Computed values

CsHgBr₃ (cesium mercury bromide) (Pm3̄m), at 0.5 GPa; r2SCAN+D3(BJ); D(E) averaged from about 0.2 eV below to about 0.2 eV above E_F 0.087 states/eV per atom